First-principles data

monoclinic magnesium cadmium mercury telluride (MgCd2Hg2Te5) (space group C2/m) (under an applied pressure of 8 GPa) was studied in GGA-PBEsol, where its atomic volume equals 24 Å³/atom.
orthorhombic Co2PtGeSi2 (space group Amm2) was studied in PET-OMat-S (machine-learned potential), where its atomic volume equals 14 Å³/atom.